According to PET-OMat-S (machine-learned potential), NaAlSi in P4/nmm, No. 129 (+2.25% biaxial strain in the (001) plane) has a strain energy E$_s$ of 5.812 meV atom⁻¹ and an average in-plane stress (tensile positive) of 1.910 GPa. At the SevenNet-0 (machine-learned potential) level, MnFePtPd in Cmmm, No. 65 (-1% biaxial strain in the (001) plane) (remark: doubtful: it relaxed to a cell whose proportions differ from the given one's by over 8%) shows a strain energy E$_s$ of 3.866 meV atom⁻¹ and an average in-plane stress (tensile positive) of -4.707 GPa. According to Tersoff (force field), Si$_3$C in P3m1, No. 156 (+1.6% biaxial strain in the (0001) plane) has a strain energy E$_s$ of 0.509 meV atom⁻¹ and an average in-plane stress (tensile positive) of 1.165 GPa. According to PET-OMat-S (machine-learned potential), CdGeP$_2$ in R3m, No. 160 (+3% biaxial strain in the (0001) plane, other dimensions held) has a strain energy E$_s$ of 16.79 meV atom⁻¹ and an average in-plane stress (tensile positive) of 3.514 GPa. At the DFT (LDA) level, Cs$_4$HfSnCl$_{12}$ in R$\bar{3}$m, No. 166 (-1.5% biaxial strain in the (10-10) plane) shows a strain energy E$_s$ of 1.635 meV atom⁻¹ and an average in-plane stress (tensile positive) of -0.658 GPa. At the Tersoff (force field) level, GeSi$_{11}$ in P$\bar{4}$m2, No. 115 (+2.4% biaxial strain in the (001) plane) shows a strain energy E$_s$ of 9.953 meV atom⁻¹ and an average in-plane stress (tensile positive) of 3.229 GPa. According to DFT-PBEsol, Pb$_3$SiS$_8$ in R$\bar{3}$m, No. 166 (-0.8% biaxial strain in the (0001) plane) (remark: doubtful: it includes the strain energy of another functional's geometry) has a strain energy E$_s$ of 2.579 meV atom⁻¹. According to PET-OMAD-S (machine-learned potential), Ge$_3$Sn in P2$_1$/m, No. 11 (+0.8% biaxial strain in the (001) plane) has a strain energy E$_s$ of 1.017 meV atom⁻¹ and an average in-plane stress (tensile positive) of 0.787 GPa. At the Tersoff (force field) level, 27R-SiC in R3m (-1.5% uniaxial strain along [1-100]) shows a strain energy E$_s$ of 3.304 meV atom⁻¹ and a σ (uniaxial, tension positive) of -6.814 GPa. According to DFT-PBE, Bi$_4$O$_4$SeTe in C2/m, No. 12 (+3% uniaxial strain along [001]) has a strain energy E$_s$ of 5.196 meV atom⁻¹ and a σ (uniaxial, tension positive) of 2.854 GPa. According to PBE+D3(BJ), wurtzite InSb in P6$_3$mc, No. 186 (+1.6% biaxial strain in the (0001) plane) has a strain energy E$_s$ of 4.896 meV atom⁻¹ and an average in-plane stress (tensile positive) of 1.361 GPa. At the rigid-ion Morse (force field) level, MnNiTi2O6 in R3, No. 146 (shear strain of +2.25% between the [11-20] and [0001] directions) shows a strain energy E$_s$ of 0.928 meV atom⁻¹ and a stress in shear of 1.225 GPa. According to PET-MAD-S 1.6 (machine-learned potential), NbW$_3$Mo$_2$ in Amm2, No. 38 (+1.5% uniaxial strain along [010]) has a strain energy E$_s$ of 2.749 meV atom⁻¹ and a σ (uniaxial, tension positive) of 3.684 GPa. According to Tersoff (force field), zinc-blende GaN (+2.4% biaxial strain in the (110) plane, other dimensions held) has a strain energy E$_s$ of 18.96 meV atom⁻¹ and an average in-plane stress (tensile positive) of 10.55 GPa. At the MACE-MPA-0 (machine-learned potential) level, MgZn$_3$S$_2$Se$_2$ in P3m1, No. 156 (-1.5% uniaxial strain along [0001]) shows a strain energy E$_s$ of 1.489 meV atom⁻¹ and a σ (uniaxial, tension positive) of -1.382 GPa. At the PBE+D3(BJ) level, SnGeSSe3 in P3m1 (+2% uniaxial strain along [1-100], other dimensions held) shows a strain energy E$_s$ of 3.111 meV atom⁻¹ and a σ (uniaxial, tension positive) of 2.194 GPa.